DFT results

Formula, Symmetry, Functional, Surface energy γ [J/m^2]
AgRh3Mg4 (0001) surface, R-3m, r²SCAN, 1.48